First-principles data

[DFT (r2SCAN)] 3C-SiC:Sn (F-43m, [Sn] = 1.8×10²¹ cm⁻³, 3.7% of C sites), periodic array of neutral dopants, at the undoped r2SCAN lattice, no spin-orbit coupling (remark: not checked against measurements): dopant scattering potential for electrons (rms matrix element times cell volume, between states 0.96 Å⁻¹ apart and 0.89 eV from the band edge) = 100 eV Å³
[DFT (PBEsol)] wurtzite AlN in P63mc, interstitial Pt, in the lowest form on its migration path (remark: not checked against measurements): lowest principal value of the elastic dipole (positive if it expands the crystal) (charge 0) = 18.6 eV, middle principal value of the elastic dipole (positive if it expands the crystal) (charge 0) = 19.0 eV, highest principal value of the elastic dipole (positive if it expands the crystal) (charge 0) = 33.0 eV
[hybrid DFT (HSE06)] HfO2/SiO2 bilayer on (001) silicon, added Cl atom (bonded to 1 Si at 2.08 Å; 0.4 Å into the amorphous SiO2 from the Si/SiO2 interface at the channel's upper face) at a Si dangling bond (backed by two Si and one O) with added Cl (charge 0; 0.2 Å into the Si from the Si/SiO2 interface at the channel's upper face) in a stack (remark: one small model of the interface): intrinsic-atomic-orbital (IAO) charge of Cl (ground state) = -0.28 e
[LAK on r2SCAN geometries] amorphous Ga-Zn mixed oxide with a molar Ga-to-Zn ratio of 1:1, O atom (neighbours Ga at 1.83 Å (which has 3 O), Ga at 1.87 Å (4 O), Zn at 2.04 Å (4 O); 1.96 Å from the defect) at an O vacancy holding one H (charge 0; as H on metal; the missing O was bonded to 2 Ga and 1 Zn; nearest metals Zn at 1.9 Å, Ga at 1.9 Å, Ga at 2.3 Å, Zn at 3.3 Å and Ga at 3.3 Å) (remark: not checked against measurements; a learned potential made the glass; this form is never the stable one in HSE06): isotropic ¹⁷O hyperfine coupling = -49.8 MHz, principal ¹⁷O hyperfine value (smallest in size) = -34.7 MHz, principal ¹⁷O hyperfine value (middle in size) = -35.2 MHz, principal ¹⁷O hyperfine value (largest in size) = -79.6 MHz
[optB88-vdW//r2SCAN+rVV10] amorphous SiO2 film surface with an areal OH density of 4.1/nm², reaction O-H* + MoO2Cl2 → O-MoO2Cl* + HCl at a full inhibitor layer of butanoic acid (bound by nPrCOOH + OH* → C4H7O2* + H2O; 3.4 per nm²), 1.45 nm² cell (remark: not checked against measurements; one patch of a glass that a learned potential made; the slab has a lower form): reaction energy (from the separated reactants to the adsorbed products) = 0.61 eV
[DFT (PBEsol)] Ge(100)-(2×1) with 0.5 ML OH and 0.5 ML H (one of each on every dimer, OH all on one side of the row), band of the bend of GeH bonded to three Ge (8 modes per cell), 1.3 nm² cell (remark: not checked against measurements): infrared intensity (per cell, field normal to the surface) = 2.9 km/mol
[HSE06 on r2SCAN geometries] amorphous In-Zn mixed oxide with a molar In-to-Zn ratio of 1:3, Zn atom (bonded to 3 O; to 4 O without the defect; 1.78 Å from the defect) at an O vacancy (charge 0; the missing O was bonded to 1 In and 3 Zn; nearest metals Zn at 1.8 Å, Zn at 1.8 Å, Zn at 1.8 Å, In at 2.2 Å and Zn at 3.1 Å) (remark: such values missed their lab check; a learned potential made the glass; includes a lasting rearrangement of the glass): quadrupole coupling C_Q of ⁶⁷Zn = 15.7 MHz
[r2SCAN+rVV10] Ir(111), with a quarter layer of O in fcc hollows (2×2), B atom (in B2H4; bonded to 2 H and B, and to O and Ir of the surface) of reacted B2H6 (split into B2H4 (on Ir and O) and 2 × H (on Ir)), coverage 0.98 per nm² (remark: other products may be lower): bond length B-H = 1.40 Å, bond length B-B = 1.78 Å, bond length B-O (to the surface) = 1.35 Å, bond length B-Ir (to the surface) = 2.17 Å, height above the adsorbate-free surface's top heavy atom = 0.8 Å
[HSE06 on r2SCAN+rVV10 geometries] monoclinic P21/c Hf0.5Zr0.5O2 with 6.25% cation-site Ga doping and 1.56% of O sites vacant for charge compensation, clamped to the polar phase's (001) plane at -2% biaxial strain, in its own lowest orientation, one quasi-random Hf15Zr15Ga2O63 cell (remark: not checked against measurements): calculated band gap (counting any defect levels) = 5.35 eV
[DFT (r2SCAN)] Mo/MoO2/Mo trilayer of bcc Mo(110) and approximately 7 Å of MoO2 quenched from the melt, the lowest in energy of 3 small samples, listed from the bottom up, close-packed rows parallel (remark: a learned potential made the glass; the film has reacted with the leads): mean Bader charge of the interlayer's O atoms = -1.12 e, mean Bader charge of the interlayer's Mo atoms = 1.64 e
[r2SCAN-D4//ωB97X-D3(BJ)] dissociative electron capture by gaseous SO2F to give SOF + O⁻ (remark: not checked against measurements): thermochemical threshold energy at 0 K = 2.41 eV
[rev-vdW-DF2] W in place of one Si atom 5.4 Å below the Sc-terminated ScSi(010) surface, axes c < a < b (remark: run without spin, though it may be magnetic): height of W above the clean surface's top atoms = -5.27 Å, displacement of W from the lattice site = 0.12 Å, distance from W to the nearest Si = 2.52 Å, distance from W to the nearest Sc = 2.73 Å, Bader charge of W = -1.50 e, largest displacement of a host atom = 0.12 Å
[scalar-relativistic r2SCAN] an isolated pair of neutral Li and Si atoms, lowest electronic state found, spin-unrestricted: net number of unpaired spins (1.2 Å apart) = 1, net number of unpaired spins (1.3 Å apart) = 1, net number of unpaired spins (1.4 Å apart) = 3, net number of unpaired spins (1.5 Å apart) = 3, net number of unpaired spins (1.6 Å apart) = 3, net number of unpaired spins (1.8 Å apart) = 3
[r2SCAN+rVV10] HNiPr2 adsorbed on bare Cu(111), coverage 1.14 per nm², intact (remark: this method missed its lab check): adsorption energy (negative if bound) = -1.09 eV
[DD-PBE0 on HSE06 geometries] monoclinic zirconia, Cu replacing Zr, charge -2, spin 1/2, about C1 symmetry, nucleus: Zr with 7 O at 2.01 to 2.31 Å, 3.6 Å from the atom with the most spin: net spin on the atom (in its Voronoi cell) = 0.003 electrons
[BEEF-vdW on rev-vdW-DF2 geometries] bare W(110), ordered monolayer of the thiol C6H6S (R-SH → RS* + ½ H2, R = phenyl) (remark: this kind of calculation missed its lab check): packing density with the lowest energy per molecule (out of 3.54, 4.04 and 4.72) = 4.04 molecules/nm²
[r2SCAN+rVV10] unsupported w-GaN(10-10) film (P6_3mc, 6 cation layers), 2×1 cell, with 2 HF taken up on each face per 33 Å² cell (remark: not checked against measurements): mean bond length of F bound to 1 cation (at the surface) = 1.78 Å, mean Bader charge of F bound to 1 cation (at the surface) = -0.74 e, mean bond length of N bound to 4 cations (at the surface) = 1.94 Å, mean Bader charge of N bound to 4 cations (at the surface) = -1.62 e, mean bond length of NH bound to 3 cations (at the surface) = 1.95 Å, mean Bader charge of NH bound to 3 cations (at the surface) = -1.04 e
[LAK on r2SCAN geometries] amorphous indium gallium zinc oxide with an atomic ratio of In:Ga:Zn = 2:1:3, O atom (of a hydroxyl; neighbours Zn at 2.16 Å (which has 6 O), In at 2.19 Å (5 O), Zn at 2.28 Å (5 O); H at 0.974 Å; 0.97 Å from the defect) at interstitial H (charge -1; as a hydroxyl; nearest metals Zn at 2.5 Å, Zn at 2.5 Å, Zn at 2.6 Å, In at 2.7 Å and In at 2.7 Å) (remark: such values missed their lab check; a learned potential made the glass; metals trap two of the electrons, and in HSE06 such forms are almost never as stable as charge +1; includes a lasting rearrangement of the glass): quadrupole coupling C_Q of ¹⁷O = -6.17 MHz, field-gradient asymmetry η = 0.48
[rev-vdW-DF2] splitting of CHCHC* into co-products CHC* and CH* on the (321) face of molybdenum (remark: this method missed its lab check): activation barrier from the adsorbed reactant = 0.89 eV
[PBE0-D3(BJ)//ωB97X-D3(BJ)] gaseous IrOBr⁺, doublet, cation of: bromooxoiridium: electronic energy of the quartet relative to the doublet = 0.21 eV
[HSE06 on r2SCAN geometries] amorphous In-Zn oxide (In:Zn = 1:2), H atom (neighbours Zn at 1.66 Å (which has 4 O), Zn at 1.78 Å (3 O); nearest O at 2.28 and 2.42 Å) at interstitial H (charge 0; as H on metal; nearest metals Zn at 1.7 Å, Zn at 1.8 Å, In at 2.8 Å, Zn at 2.9 Å and Zn at 3.3 Å) (remark: a learned potential made the glass; the structure isn't a minimum in HSE06; this form is never the stable one in HSE06): net s spin on the atom (in its PAW sphere) = 0.165 electrons
[DFT (r2SCAN)] P on an Al site at the Σ7 (321)[-111] symmetric tilt grain boundary of CsCl-structured NiAl, substituting for Al 2.1 Å from the boundary plane, one solute atom per 0.92 nm² (remark: not checked against measurements): segregation energy from a substitutional site in bulk NiAl (negative if bound) = -0.46 eV
[DFT (PBEsol)] Pd2Si (palladium silicide) in P-62m, randomly placed Pd atoms on Si sites, 12.2 per 100 lattice sites, or 37% of the Si sites (remark: the lattice partly rebuilt itself on relaxing; a cell changed shape, which a film might not allow): typical distance from Si to the nearest Si = 3.36 Å, typical distance from Si to the nearest Pd = 2.36 Å, typical distance from Pd to the nearest Pd = 2.67 Å
[hybrid DFT (HSE06)] LaNi4Si in Cmmm, r2SCAN structure, axes c < a < b: ballistic conductance per area (across the (111) plane) = 0.544 ×10¹⁵ S/m²